Calculations on a Zr atom (bonded to 6 O at 2.01 to 2.53 Å; 2.0 Å from the defect's centre; 3.7 Å into the orthorhombic Hf0.5Zr0.5O2 from the interface) at an O vacancy (charge 0; 3.0 Å into the orthorhombic Hf0.5Zr0.5O2 from the interface) in a stack of orthorhombic Hf0.5Zr0.5O2(100) film on an amorphous SiO2 substrate with r2SCAN ΔSCF on HSE06 geometries (remark: atoms' shifts narrowly missed their lab check; one small model of the interface; the alloy is an ordered stand-in) yield a Zr 3d core-level shift relative to the same atom in the defect-free structure of -1.16 eV. Calculations on a native O interstitial next to a H interstitial in monoclinic ZrO2 (charge -1, atom: Zr with 8 O at 2.07 to 2.34 Å, 2.2 Å from the defect) with r2SCAN ΔSCF (remark: such values missed their lab check, which had only other elements) yield a Zr 3d core-level shift relative to the perfect crystal of -0.28 eV, an initial-state contribution to the Zr 3d core-level shift relative to the perfect crystal of -0.23 eV and a final-state contribution to the Zr 3d core-level shift relative to the perfect crystal of -0.05 eV. With PBEsol ΔSCF on r2SCAN geometries, we obtain for a missing O atom in ordered Hf0.5Zr0.5O2 in No. 7 (polar orthorhombic phase, Hf and Zr in alternate (001) planes, charge +2, on the O site with 2 Hf at 2.04 to 2.14 Å and 1 Zr at 2.17 Å, atom: Zr with 6 O at 2.02 to 2.19 Å, 2.4 Å from the defect) (remark: such values missed their lab check, which had only other elements) a Zr 3d core-level shift relative to the perfect crystal of 0.31 eV. With PBEsol ΔSCF on HSE06 geometries, we obtain for a Zr atom (bonded to 6 O at 1.99 to 2.61 Å; 2.2 Å from the defect's centre; 0.6 Å into the amorphous ZrO2 from the interface) at an O vacancy (charge +2; 0.3 Å into the amorphous Al2O3 from the interface) in a stack of all-amorphous ZrO2-on-Al2O3 stack (remark: atoms' shifts narrowly missed their lab check; one small model of the interface; includes a wider rearrangement of the stack; atoms move off their sites; the defect has rebonded away from its first site; not converged with the cell's size) a Zr 3d core-level shift relative to the same atom in the defect-free structure of 0.52 eV and a ΔEB^initial(Zr 3d) vs. the same atom without the defect of 0.56 eV.